DFT results

According to rev-vdW-DF2, WSnTe4 (P3m1) has a length of lattice vector a of 3.753 Å, a c lattice constant of 14.02 Å, a D_calc of 7.895 g/cc and a mean nearest-neighbor separation of 2.884 Å.